Calculated properties

According to HSE06, In5N2P2As (space group Imm2) has a computed band gap of 0.29 eV.
At the AM05+SOC level, Pt<sub>2</sub>S<sub>3</sub>Te (space group P3m1, No. 156) shows a computed band gap of 0.00 eV.
According to r2SCAN, RbMoSO6 (space group P312) has a computed band gap of 0.54 eV.
At the HSE06 level, AgGaSTe (space group Cc, No. 9) shows a computed band gap of 1.57 eV.